DFT results

* cubic Ir7V (Fm-3m): r²SCAN colour CIELAB (L*) 87, colour CIELAB (a*) 0.00, colour CIELAB (b*) 0.00, colour CIELAB (C*) 1
* MgZr2Au2 (P4/mbm): r²SCAN colour CIELAB (L*) 78, colour CIELAB (a*) 4, colour CIELAB (b*) -1, colour CIELAB (C*) 4
* orthorhombic AuCuCaSr (Amm2): r²SCAN colour CIELAB (L*) 80, colour CIELAB (a*) -8, colour CIELAB (b*) 5, colour CIELAB (C*) 9
* tetragonal CuPt4Nb5 (P4/mmm): r²SCAN colour CIELAB (L*) 82, colour CIELAB (a*) 0.00, colour CIELAB (b*) 6, colour CIELAB (C*) 6
* orthorhombic AlCa4Ge3 (Pmm2): r²SCAN colour CIELAB (L*) 69, colour CIELAB (a*) -1, colour CIELAB (b*) -7, colour CIELAB (C*) 7
* Mg4Rh5Ge (P4/mmm): r²SCAN colour CIELAB (L*) 79, colour CIELAB (a*) -2, colour CIELAB (b*) 7, colour CIELAB (C*) 7
* tetragonal ScSmSi (I4/mmm): r²SCAN colour CIELAB (L*) 75, colour CIELAB (a*) 2, colour CIELAB (b*) 3, colour CIELAB (C*) 4
* Ca2Ag6P5 (I4/mmm): r²SCAN colour CIELAB (L*) 66, colour CIELAB (a*) -1, colour CIELAB (b*) -4, colour CIELAB (C*) 4
* YScAl6 (P-6m2): r²SCAN colour CIELAB (L*) 81, colour CIELAB (a*) 1, colour CIELAB (b*) -2, colour CIELAB (C*) 2
* tetragonal AlPdZr4 (I422): r²SCAN colour CIELAB (L*) 80, colour CIELAB (a*) 2, colour CIELAB (b*) 2, colour CIELAB (C*) 2
* monoclinic RhNi (C2/m): r²SCAN colour CIELAB (L*) 88, colour CIELAB (a*) 2, colour CIELAB (b*) 0.00, colour CIELAB (C*) 2
* Y2ScRu2 (Immm): r²SCAN colour CIELAB (L*) 79, colour CIELAB (a*) -1, colour CIELAB (b*) -1, colour CIELAB (C*) 1
* Sr2AgZnN (P21/m): r²SCAN colour CIELAB (L*) 64, colour CIELAB (a*) -1, colour CIELAB (b*) 0.00, colour CIELAB (C*) 1
* tetragonal In4Au3RhBa2 (P-4m2): r²SCAN colour CIELAB (L*) 83, colour CIELAB (a*) 0.00, colour CIELAB (b*) 6, colour CIELAB (C*) 6
* Rh2CoAl (P4/mmm): r²SCAN colour CIELAB (L*) 79, colour CIELAB (a*) 3, colour CIELAB (b*) -5, colour CIELAB (C*) 5
* tetragonal Al2PtIrNi2Mn2 (P-4m2): r²SCAN colour CIELAB (L*) 74, colour CIELAB (a*) 3, colour CIELAB (b*) 4, colour CIELAB (C*) 5